Computed values

W2Co in I4/mcm | WC | density of states within about 0.2 eV of the Fermi level: 0.865 states/eV per atom
orthorhombic Ca2SnS3 in Immm | PBEsol | bulk modulus: 61 GPa
trigonal Ba3OS2 in P-3m1, uniaxial strain ε = +0.8% along [1-100] | r2SCAN (remark: without LO-TO splitting) | highest zone-center phonon frequency: 299 cm-1
Sr9PN5 in Cm | PET-OMat-S (machine-learned potential) | transverse speed of sound in a polycrystal: 2.079 km/s | elastic Debye temperature: 239.8 K
monoclinic Cd5PbSe6 in C2/m | r2SCAN | formation energy: -0.67 eV/atom
orthorhombic V3CuAg in Cmcm | HSE06 | density of states within about 0.4 eV of the Fermi level: 0.574 states/eV per atom | highest zone-centre vibration of the computed cell: 311.4 cm⁻¹ | energy of mixing from V3Ag2 and V3Cu2 in the I4/mmm structure: 50.81 meV/atom
monoclinic Mo3S4SeTe in Cm, under an applied pressure of 2 GPa | r2SCAN+D3(BJ) | lowest optical phonon at the zone centre (negative if imaginary): 99.60 cm⁻¹
L12 PtNi3 in Pm-3m, +0.5% equibiaxial strain in (001) | r2SCAN+rVV10 | theoretical band gap: 0.00 eV
BaSr2SnN in P4/mmm | r2SCAN | lattice constant a: 5.301 Å | lattice constant c: 5.379 Å | density: 4.892 g/cm³ | mean distance to the nearest neighbour: 2.878 Å
tetragonal Ti2Pt in I4/mmm | EAM (force field) | shear modulus (Hill average): 29.05 GPa | Young's modulus (Hill average): 81.80 GPa | elastic constant C11: 154.7 GPa | elastic constant C12: 139.2 GPa | elastic constant C13: 149.0 GPa | elastic constant C33: 158.1 GPa
monoclinic PbCdBr2I2 in C2/m, sheared by +3.38% between the [010] and [001] axes | HSE06+D3 (remark: without LO-TO splitting) | highest zone-center phonon frequency: 134 cm-1
Rh2AlB2 in I4/mmm | PBEsol | lowest optical phonon at the zone centre (negative if imaginary): 174.8 cm⁻¹ | resistivity from phonons at 300 K (in the basal plane): 27.56 μΩ cm | resistivity from phonons at 300 K (along c): 87.68 μΩ cm | electron-phonon coupling constant λ: 0.848 | electrons' mean free path at 300 K: 5.756 nm